A Ti atom (bonded to 5 N at 2.04 to 2.15 Å and 1 O at 2.23 Å; bonded to the added O; 2.3 Å into the electrode from the electrode's outer plane that the polarization points towards) at O on N's site (3.5 Å into the electrode from the electrode's outer plane that the polarization points towards) in a stack of TiN(111)/Hf0.5Zr0.5O2 (orthorhombic)/TiN(111) + 5.6 O/nm² was studied in r2SCAN ΔSCF (remark: atoms' shifts narrowly missed their lab check; one small model of the interface; the oxide has a head-to-head domain wall), where its Ti 2p core-level shift (CLS) referenced to the same atom in the defect-free cell equals -0.07 eV.